First-principles data

| Compound | Space group | Case | Functional | Remark | Result |
|---|---|---|---|---|---|
| MgO | Fm-3m | Zn on Mg's site, charge +1, spin 1/2, about D2h symmetry, nucleus: O with 1 Zn at 2.07 Å and 5 Mg at 2.11 to 2.16 Å, 2.9 Å from the atom with the most spin, mean of 2 alike | HSE06 | - | isotropic ¹⁷O HFCC -13.7 MHz; anisotropic ¹⁷O hyperfine coupling constant b (A∥ = a + 2b) -21.8 MHz; C<sub>Q</sub>(¹⁷O) -4.15 MHz; asymmetry parameter η 0.02; Voronoi spin population of the atom 0.131 electrons; local s-channel spin population (PAW-sphere projection) 0.003 electrons |
| monoclinic HfO<sub>2</sub> | No. 14 | iridium substituting for hafnium (Ir<sub>Hf</sub>), charge +2, spin 3/2, about C1 symmetry, nucleus: O with 1 Ir at 1.99 Å and 3 Hf at 2.21 to 2.40 Å, 1.99 Å from the atom with the most spin | DD-PBE0 on HSE06 geometries | the ground state is unsure | isotropic ¹⁷O HFCC -4.31 MHz; anisotropic ¹⁷O hyperfine coupling constant b (A∥ = a + 2b) 4.28 MHz; C<sub>Q</sub>(¹⁷O) -4.98 MHz; Voronoi spin population of the atom 0.133 electrons |
| β-Ga2O3 | C2/m | Au on Ga's site, charge +1, spin 1/2, on the Ga site with 6 O at a mean 2.00 Å, about C1 symmetry, nucleus: O with 2 Ga at 1.84 to 1.93 Å and 1 Au at 2.18 Å, 2.18 Å from the atom with the most spin | DD-PBE0 on HSE06 geometries | - | isotropic ¹⁷O HFCC -92.4 MHz; anisotropic ¹⁷O hyperfine coupling constant b (A∥ = a + 2b) -48.0 MHz; C<sub>Q</sub>(¹⁷O) 6.58 MHz; Voronoi spin population of the atom 0.286 electrons |
| cubic Y<sub>2</sub>O<sub>3</sub> | - | vacancy–nitrogen defect pair (V<sub>O</sub>–N<sub>O</sub>), charge 0, spin 1/2, about C1 symmetry, nucleus: O with 4 Y at 2.23 to 2.30 Å, 2.23 Å from the atom with the most spin | HSE06 | - | isotropic ¹⁷O HFCC -7.79 MHz; anisotropic ¹⁷O hyperfine coupling constant b (A∥ = a + 2b) -1.57 MHz; C<sub>Q</sub>(¹⁷O) -0.79 MHz; asymmetry parameter η 0.46; Voronoi spin population of the atom 0.010 electrons; local s-channel spin population (PAW-sphere projection) 0.001 electrons |
| sapphire (Al<sub>2</sub>O<sub>3</sub>) | - | magnesium–carbon defect pair (Mg<sub>Al</sub>–C<sub>O</sub>), charge 0, spin 1/2, about C1 symmetry, nucleus: O with 3 Al at 1.82 to 2.06 Å and 1 Mg at 2.05 Å, 2.54 Å from the atom with the most spin | HSE06 | - | isotropic ¹⁷O HFCC -28.3 MHz; anisotropic ¹⁷O hyperfine coupling constant b (A∥ = a + 2b) -9.28 MHz; C<sub>Q</sub>(¹⁷O) 2.39 MHz; asymmetry parameter η 0.28; Voronoi spin population of the atom 0.057 electrons; local s-channel spin population (PAW-sphere projection) 0.004 electrons |
| antiferrodistortive SrTiO<sub>3</sub> | - | molybdenum substituting for titanium (Mo<sub>Ti</sub>), charge +1, spin 1/2, about C1 symmetry, nucleus: O with 1 Mo at 1.96 Å, 1 Ti at 1.99 Å and 2 Sr at 2.70 to 2.72 Å, 1.96 Å from the atom with the most spin | DD-PBE0 on HSE06 geometries | some of the distortion may be the host's own | isotropic ¹⁷O HFCC 0.01 MHz; anisotropic ¹⁷O hyperfine coupling constant b (A∥ = a + 2b) -8.12 MHz; C<sub>Q</sub>(¹⁷O) -1.82 MHz; Voronoi spin population of the atom 0.057 electrons |
| HfZrO<sub>4</sub> | No. 7 | hydrogen–gallium defect pair (H<sub>i</sub>–Ga<sub>Hf</sub>), polar orthorhombic phase, Hf and Zr in alternate (001) planes, charge -1, spin 1/2, about C1 symmetry, nucleus: O with 1 Ga at 1.87 Å, 1 Hf at 2.08 Å and 1 Zr at 2.13 Å, 1.87 Å from the atom with the most spin | PBEsol on HSE06 geometries | this charge is never the stable one | isotropic ¹⁷O HFCC -55.0 MHz; anisotropic ¹⁷O hyperfine coupling constant b (A∥ = a + 2b) -8.92 MHz; C<sub>Q</sub>(¹⁷O) -3.24 MHz; Voronoi spin population of the atom 0.059 electrons |
| rutile TiO2 | P42/mnm | Ru on Ti's site, charge +2, spin 1, about C2 symmetry, nucleus: O with 1 Ru at 1.80 Å and 2 Ti at 2.13 Å, 1.8 Å from the atom with the most spin | DD-PBE0 on HSE06 geometries | - | isotropic ¹⁷O HFCC -2.98 MHz; anisotropic ¹⁷O hyperfine coupling constant b (A∥ = a + 2b) -10.6 MHz; C<sub>Q</sub>(¹⁷O) -3.56 MHz; Voronoi spin population of the atom 0.121 electrons |
| InGaZnO<sub>4</sub> | No. 10 | fluorine–lithium defect pair (F<sub>i</sub>–Li<sub>Zn</sub>), Ga and Zn ordered in rows, charge +1, spin 3/2, about C1 symmetry, nucleus: O with 2 Ga at 1.83 to 2.05 Å and 1 Zn at 2.21 Å, with the most spin | HSE06 | - | isotropic ¹⁷O HFCC -16.2 MHz; anisotropic ¹⁷O hyperfine coupling constant b (A∥ = a + 2b) -34.1 MHz; C<sub>Q</sub>(¹⁷O) -9.98 MHz; asymmetry parameter η 0.44; Voronoi spin population of the atom 0.646 electrons; local s-channel spin population (PAW-sphere projection) 0.011 electrons |
| baddeleyite (ZrO<sub>2</sub>) | - | vacancy–titanium defect pair (V<sub>O</sub>–Ti<sub>Zr</sub>), charge 0, spin 1, on the O site with 3 Zr at a mean 2.09 Å, about C1 symmetry, nucleus: O with 3 Zr at 2.06 to 2.12 Å, 3.67 Å from the atom with the most spin | PBEsol on HSE06 geometries | - | isotropic ¹⁷O HFCC -2.40 MHz; anisotropic ¹⁷O hyperfine coupling constant b (A∥ = a + 2b) -0.99 MHz; C<sub>Q</sub>(¹⁷O) 0.79 MHz; Voronoi spin population of the atom 0.030 electrons |
| HfSiO4 | I41/amd | B on Si's site next to interstitial H, charge +1, spin 1/2, about C1 symmetry, nucleus: O with 1 B at 1.42 Å and 2 Hf at 2.15 to 2.22 Å, 2.49 Å from the atom with the most spin | HSE06 | - | isotropic ¹⁷O HFCC -4.06 MHz; anisotropic ¹⁷O hyperfine coupling constant b (A∥ = a + 2b) -7.21 MHz; C<sub>Q</sub>(¹⁷O) -4.10 MHz; asymmetry parameter η 0.63; Voronoi spin population of the atom 0.039 electrons; local s-channel spin population (PAW-sphere projection) 0.001 electrons |
| alpha-quartz GeO<sub>2</sub> | - | vacancy–aluminum defect pair (V<sub>O</sub>–Al<sub>Ge</sub>), charge 0, spin 1/2, about C1 symmetry, nucleus: O with 2 Ge at 1.74 to 1.76 Å, 1.76 Å from the atom with the most spin | r2SCAN on HSE06 geometries | in a test radical the isotropic part was over 25% off the all-electron value | isotropic ¹⁷O HFCC -81.7 MHz; anisotropic ¹⁷O hyperfine coupling constant b (A∥ = a + 2b) -12.8 MHz |